{"compound": "bare Cu(100) surface", "system": "ordered monolayer of the amine C4H11N (R-NH2 → RNH2*, R = butyl), 4.51 molecules/nm², 2 per cell", "method": "rev-vdW-DF2", "remark": "not checked against measurements; not every molecule is bonded to the surface", "reaction energy per molecule relative to the uncoated surface and gas-phase molecules (negative = favorable) [eV]": -0.93, "area-normalized reaction energy with respect to the uncoated substrate and the vapor (negative values favorable) [eV/nm²]": -4.2}
{"compound": "bare Mo(110) surface", "system": "ordered monolayer of the phosphonic acid C11H25O4P (R-PO(OH)2 → RPO3H* + ½ H2, R = 11-hydroxyundecyl), 4.09 molecules/nm², 2 per cell", "method": "rev-vdW-DF2", "remark": "not checked against measurements", "reaction energy per molecule relative to the uncoated surface and gas-phase molecules (negative = favorable) [eV]": -3.65, "area-normalized reaction energy with respect to the uncoated substrate and the vapor (negative values favorable) [eV/nm²]": -14.9, "work function of the bare surface [eV]": 4.83}
{"compound": "clean (001) surface of monoclinic HfO2", "system": "ordered monolayer of the phosphonic acid C4H11O3P (R-PO(OH)2 → RPO3H* + H*, R = butyl, H* on a surface anion), 3.79 molecules/nm², 1 per cell", "method": "r²SCAN+rVV10 on rev-vdW-DF2 geometries", "remark": "not checked against measurements; includes a rearrangement of the surface", "reaction energy per molecule relative to the uncoated surface and gas-phase molecules (negative = favorable) [eV]": -4.04}
{"compound": "clean α-Al2O3(0001) surface", "system": "ordered monolayer of the sulfonic acid C6H6O3S (R-SO3H → RSO3* + H*, R = phenyl, H* on a surface anion), 5.11 molecules/nm², 2 per cell", "method": "BEEF-vdW on rev-vdW-DF2 geometries", "remark": "not checked against measurements; includes a rearrangement of the surface", "reaction energy per molecule relative to the uncoated surface and gas-phase molecules (negative = favorable) [eV]": -2.06}